Simulation summary

Q: What does HSE06 hybrid DFT give for CuHg$_{3}$ [Pm$\bar{3}$m]?
A: The volume is 20.3 Å³/atom.

Q: What does SevenNet-l3i5 (machine-learned potential) give for Al$_{4}$InP$_{3}$As$_{2}$ [Imm2] (biaxial ε$_{∥}$ = -2.4%, (001) plane)?
A: The volume is 22.4 Å³/atom.

Task: estimate the r2SCAN+rVV10 result for BeSrSbH [P3m1] (uniaxial [0001] strain of +1.5%).
Answer: volume 19.2 Å³/atom

Task: estimate the r2SCAN+rVV10 result for Au$_{2}$Hf [I4/mmm].
Answer: volume 18.1 Å³/atom